DFT results

## Pnma Ni2Si(101) on P-3m1 CaZn2As2(0001)
r2SCAN+rVV10 results
remark: this method failed a lab check: work of separation
work of separation (WoS): 1.74 J m⁻²

## cubic SrPd$_2$ (111) grown on fcc Au (111)
r2SCAN+rVV10 results
work of separation (WoS): 2.14 J m⁻²
shortest film–substrate distance: 2.76 angstrom
contact potential difference V$_{CPD}$: -2.36 eV

## cubic HfW$_2$ (100) contact to cubic MnSe (100)
r2SCAN+rVV10 with HSE06 band edges results
remark: this method failed a lab check: a barrier's change between two metals on one substrate
E$_c$ − E$_F$ at the interface: 1.10 eV
E$_F$ − E$_v$ at the interface: 1.10 eV

## Pm-3m CoGa(110) on I4mm Pb2ZrTiO6(110) [perovskite (100)]
r2SCAN+rVV10 with HSE06 band edges results
remark: this method failed a lab check: a barrier's change between two metals on one substrate
E$_F$ − E$_v$ at the interface: 2.19 eV

## AlB2-type YSi$_2$ (10$\bar{1}$0) grown on rhombohedral NaRhO$_2$ (10$\bar{1}$4), fit 2
r2SCAN+rVV10 results
shortest film–substrate distance: 1.72 angstrom
interfacial dipole: 0.781 eV

## SrCa$_2$O$_3$ in P$\bar{3}$m1, #164, (10$\bar{1}$2) surface
r2SCAN results
surface formation energy: 0.69 J m⁻²

## ZrO$_2$ (101) (tetragonal zirconia type)–W (110) interface
r2SCAN+rVV10 results
remark: this method failed a lab check: a work of adhesion's change between two substrates
interfacial cleavage energy: 1.79 J m⁻²
work of adhesion (limited to the metal's work of cohesion): 1.79 J m⁻²
contact angle θ: 123 deg

## R-3m RbNdS2(10-14) on P4/nmm SmSF(001)
r2SCAN+rVV10 with HSE06 band edges results
remark: 4f levels left out
E$_v$(film) - E$_v$(substrate): 0.786 eV
E$_c$(film) - E$_c$(substrate): 1.82 eV

## cubic ZnGa$_2$O$_4$ (111) grown on tetragonal SrAu$_2$O$_4$ (100)
r2SCAN+rVV10 results
work of separation (WoS): 1.89 J m⁻²
shortest film–substrate distance: 1.85 angstrom
interfacial dipole: -1.64 eV

## P21/m HfTe3(001) on P63mc CdSe(11-20)
r2SCAN+rVV10 with HSE06 band edges results
remark: this method failed a lab check: a barrier's change between two metals on one substrate
E$_c$ − E$_F$ at the interface: 0.462 eV
E$_F$ − E$_v$ at the interface: 0.995 eV

## cubic Ca$_3$SnO (100) grown on tetragonal HfO$_2$ (001)
r2SCAN+rVV10 results
work of separation (WoS): 1.37 J m⁻²
shortest film–substrate distance: 2.01 angstrom
interfacial dipole: -1.25 eV

## junction between Zn$_x$Cd$_{1-x}$Se (x = 0.625) and ZnS$_{1-x}$Te$_x$ (x = 0.6875), pseudomorphic on InP(001)
HSE06 + spin-orbit coupling results
E$_c$(second layer) - E$_c$(first layer): 0.609 eV
E$_v$(first layer) - E$_v$(second layer): -0.653 eV
calculated E$_g$(first layer): 1.80 eV
calculated E$_g$(second layer): 1.75 eV

## fcc Cu (110) grown on monoclinic Bi$_2$Se$_3$O$_{10}$ (100)
r2SCAN+rVV10 results
shortest film–substrate distance: 1.97 angstrom
interfacial dipole: -2.00 eV

## R-3m Bi2Se3(0001) on I-42d AgInSe2(110)
r2SCAN+rVV10 with HSE06 band edges results
E$_v$(film) - E$_v$(substrate): 0.0495 eV
E$_c$(film) - E$_c$(substrate): -0.612 eV

## junction between In$_x$Al$_{1-x}$As (x = 0.875) and InP, pseudomorphic on InP(001)
HSE06 + spin-orbit coupling results
E$_c$(second layer) - E$_c$(first layer): 0.295 eV
E$_v$(first layer) - E$_v$(second layer): 0.490 eV
calculated E$_g$(first layer): 0.600 eV
calculated E$_g$(second layer): 1.38 eV

## cubic LiCl (100) grown on orthorhombic Si$_2$N$_2$O (110)
r2SCAN+rVV10 results
work of separation (WoS): 1.12 J m⁻²
shortest film–substrate distance: 1.96 angstrom
interfacial dipole: -0.841 eV

## Pca21 ZrO2(100) on Fm-3m SrSe(100)
r2SCAN+rVV10 results
work of separation (WoS): 0.609 J m⁻²
shortest film–substrate distance: 2.44 angstrom
interfacial dipole: 0.313 eV

## hexagonal YCu$_5$ (11$\bar{2}$1) grown on cubic BP (110)
r2SCAN+rVV10 results
shortest film–substrate distance: 2.03 angstrom
interfacial dipole: -1.62 eV

## ZrN (100)/SnS$_2$ monolayer junction
r2SCAN+rVV10 with HSE06 band edges results
remark: the sheet didn't stay whole; this method failed a lab check: a barrier's change between two contacts, against spectra
E$_c$ − E$_F$ at the interface: 0.151 eV
E$_F$ − E$_v$ at the interface: 2.31 eV

## tetragonal BaWO$_4$ (101)/orthorhombic GeS (100) junction
r2SCAN+rVV10 with HSE06 band edges results
E$_v$(film) - E$_v$(substrate): -2.16 eV
E$_c$(film) - E$_c$(substrate): 2.37 eV

## Fm-3m ScS(100) on C2/c BiVO4(010)
r2SCAN+rVV10 with HSE06 band edges results
remark: this method failed a lab check: a barrier's change between two metals on one substrate
E$_c$ − E$_F$ at the interface: 0.208 eV
E$_F$ − E$_v$ at the interface: 2.93 eV

## CdPSe3 on Bi2Te2Se
r2SCAN+rVV10 results
interlayer adhesion energy: 13.0 meV/Å^2
interlayer separation: 3.60 angstrom
interfacial dipole: -0.0456 eV

## junction between SrZrO$_3$ and BaHf$_x$Sn$_{1-x}$O$_3$ (x = 0.5), pseudomorphic on SrZrO$_3$(001)
a dielectric-dependent hybrid + spin-orbit coupling results
remark: this method failed a lab check: barrier for electrons
E$_c$(second layer) - E$_c$(first layer): 0.695 eV

## bcc Cs (110) grown on hexagonal Hf (10$\bar{1}$0)
r2SCAN+rVV10 results
work of separation (WoS): 0.821 J m⁻²
shortest film–substrate distance: 3.88 angstrom
contact potential difference V$_{CPD}$: -1.82 eV